DFT results

Task: estimate the r²SCAN result for CdPbTe2 in R3m.
Answer: reciprocal of the direction-averaged inverse hole effective mass 0.595 m_e

Task: estimate the GGA-PBE result for ordered CdS0.25Se0.5Te0.25 in Pm (+0.75% [010] uniaxial strain) (remark: doubtful: the gap is so narrow that the bands may be inverted).
Answer: reciprocal of the direction-averaged inverse hole effective mass 0.145 m_e

Q: What does GGA-PBE give for ordered Hf0.5Zr0.5O2 in P-4m2 (+1% [001] uniaxial strain) (remark: doubtful)?
A: The reciprocal of the direction-averaged inverse hole effective mass is 1.299 m_e.

Q: What does r²SCAN give for CO8Sn3 in C2?
A: The reciprocal of the direction-averaged inverse hole effective mass is 3.049 m_e.